A (110)-oriented surface of orthorhombic Ga2 Ge1 Hf1 Lu2 Mg2 O12 in Ibca was studied in r2SCAN meta-GGA (remark: perhaps lowered by a distortion), where its surface energy per unit area equals 1.5 J m-2.
Within r2SCAN meta-GGA, tetragonal O7 S3 Si2 Y4 in I41/amd is found to have a ρ of 4.43 g/cm^3, an energy relative to competing phases of -3 meV/atom and an atomisation energy per atom of 6.58 eV per atom. Experiment gives O7 S3 Si2 Y4 (phase not stated) a density of 4.451 g/cm³ (100 K, X-ray density).
Within r2SCAN meta-GGA, a (103)-oriented surface of tetragonal Al1 W3 in P4/mmm is found to have a work function of 4.5 eV.
Within r2SCAN+rVV10, orthorhombic Al4 B2 O9 in Cmc21 is found to have a total magnetic moment per atom of 0.0 μB/atom.